decomposition of CNH2* to CNH* and H* on the Sc/Si-terminated (010) surface of ScSi indexed with c < a < b | harmonic transition-state theory on r2SCAN+rVV10//rev-vdW-DF2 (remark: the same calculation in rev-vdW-DF2 missed its lab check on barriers) | log10 of the site-normalized backward rate constant in s⁻¹ at unit coverages, 300 °C: -1.5
SiFI2* → SiI2* + F* on Ni/Si-terminated NiSi(111) | harmonic transition-state theory on optB88-vdW//rev-vdW-DF2 (remark: the same calculation in rev-vdW-DF2 missed its lab check on barriers; the surface itself rearranges; a bond is so stretched that an adsorbate may be little more than its pieces; no saddle was found on the path) | log10 of the site-normalized backward rate constant in s⁻¹ at unit coverages, 300 °C: 4.2
surface step MoI4* + SiI3* → MoI3* + SiI4* on the silicon-terminated (112) face of tetragonal MoSi2 | harmonic transition-state theory on rev-vdW-DF2 (remark: this method missed its lab check on barriers; an adsorbate has partly split; close to its periodic image, so may depend on the cell's size; only an estimate, as no saddle converged) | log10 of the site-normalized backward rate constant in s⁻¹ at unit coverages, 300 °C: -5.2
formation of 2 oxygen adatoms from adsorbed O2 on silicon-terminated PtSi(011) in the b < a < c cell setting | harmonic transition-state theory on rev-vdW-DF2 (remark: this method missed its lab check on barriers; the surface itself rearranges; it probably has a faster way to split; no saddle, as the path falls straight to the products; a reactant or product has no intact minimum) | log10 of the site-normalized backward rate constant in s⁻¹ at unit coverages, 300 °C: -11.3
dissociation of SiCl3OC(CH3)(CHC(CH3)(O))* into acac* and SiCl3* on Si-terminated RhSi(011) (MnP structure, b < a < c setting), acac: acetylacetonate | harmonic transition-state theory on r2SCAN+rVV10//rev-vdW-DF2 (remark: the same calculation in rev-vdW-DF2 missed its lab check on barriers) | log10 of the site-normalized backward rate constant in s⁻¹ at unit coverages, 300 °C: -3.9 | log10 of the reactive sticking probability at 300 °C: -0.3
reaction Hf(N(CH3)2)3(NH2)* → Hf(N(CH3)2)3* + NH2* on Hf/N-terminated HfN(100) | harmonic transition-state theory on r2SCAN+rVV10//rev-vdW-DF2 (remark: the same calculation in rev-vdW-DF2 missed its lab check on barriers; the program warned about an electronic state) | log10 of the site-normalized backward rate constant in s⁻¹ at unit coverages, 300 °C: 9.5
the reaction Ta(CH3)3(NH2)Cl2* + H* → Ta(CH3)2(NH2)Cl2* + CH4* on N-terminated ε-TaN(10-11) | harmonic transition-state theory on RPBE//rev-vdW-DF2 (remark: the barrier may be far too high, as the path may not begin at the reactant's lowest pose; the path may not begin at the reactant's pose) | log10 of the site-normalized backward rate constant in s⁻¹ at unit coverages, 300 °C: -18.4
Al(CH3)2 + TiI4 → Al(CH3)2I + TiI3 reaction with all species adsorbed on Al-terminated Al3Ti(110) | harmonic transition-state theory on RPBE//rev-vdW-DF2 (remark: an adsorbate has partly split; the saddle is only one stage's, and another may be higher; DFT didn't follow the whole path; further bonds break past the saddle) | log10 of the site-normalized backward rate constant in s⁻¹ at unit coverages, 300 °C: 8.5
dissociation step *N2 → 2 *N on the (100) facet of CoSi terminated by both Co and Si | harmonic transition-state theory on r2SCAN+rVV10//rev-vdW-DF2 (remark: the same calculation in rev-vdW-DF2 missed its lab check on barriers; the energy of spin polarization is rev-vdW-DF2's; the slab's lower magnetic state isn't used) | log10 of the site-normalized backward rate constant in s⁻¹ at unit coverages, 300 °C: -4.6
the reaction Mo((CH3)3CN)(NH2)* → Mo(NH2)* + (CH3)3CN* on Mo/N-terminated β-Mo2N(001) | harmonic transition-state theory on RPBE//rev-vdW-DF2 | log10 of the site-normalized backward rate constant in s⁻¹ at unit coverages, 300 °C: 8.8
AlH3F* → AlH2F* + H* on Al/Ir-terminated IrAl(110) | harmonic transition-state theory on RPBE//rev-vdW-DF2 (remark: a bond is so stretched that an adsorbate may be little more than its pieces; the barrier may be too low, as DFT didn't follow the whole path) | log10 of the site-normalized backward rate constant in s⁻¹ at unit coverages, 300 °C: 5.8
splitting of chemisorbed SiBr3I into adsorbed SiBr2I and a bromine adatom on Si-terminated Mo3Si(110) | harmonic transition-state theory on RPBE//rev-vdW-DF2 (remark: DFT didn't follow the whole path) | log10 of the site-normalized backward rate constant in s⁻¹ at unit coverages, 300 °C: -0.6 | log10 of the reactive sticking probability at 300 °C: -8.1
fragmentation SiI3N(CH3)2(a) → N(CH3)2(a) + SiI3(a) on (210)-oriented TiSi with silicon termination (axis convention b < c < a) | harmonic transition-state theory on optB88-vdW//rev-vdW-DF2 (remark: the same calculation in rev-vdW-DF2 missed its lab check on barriers; an adsorbate has partly split; only an estimate, as no saddle converged; further bonds break past the saddle) | log10 of the site-normalized backward rate constant in s⁻¹ at unit coverages, 300 °C: -3.3
reaction Al(CH3)2* → Al(CH3)* + CH3* on Al/Ni-terminated NiAl(110) precovered with 6.4 CH per nm², 0.94 nm² cell | harmonic transition-state theory on rev-vdW-DF2 (remark: this method missed its lab check on clean surfaces' barriers; the layer rearranges into a lower form than its reference; the layer has a lower arrangement that the search missed) | log10 of the site-normalized backward rate constant in s⁻¹ at unit coverages, 300 °C: 11.2
elementary step *MoF6 + *AlH2 → *MoF5 + *AlH2F on the Mo(110) surface | harmonic transition-state theory on RPBE//rev-vdW-DF2 (remark: a lower path, on which other bonds change too, may exist; only an estimate, as no saddle converged) | log10 of the site-normalized backward rate constant in s⁻¹ at unit coverages, 300 °C: -9.8
the reaction O3* → O2* + O* on Ir(111) precovered with 1.2 (MeCp) per nm², 1.61 nm² cell | harmonic transition-state theory on r2SCAN+rVV10//rev-vdW-DF2 (remark: the same calculation in rev-vdW-DF2 missed its lab check on clean surfaces' barriers; no saddle, as the path falls straight to the products) | log10 of the site-normalized backward rate constant in s⁻¹ at unit coverages, 300 °C: -6.3 | base-10 logarithm of the reaction probability per incident gas molecule at 300 °C, if not blocked by the layer: 0.0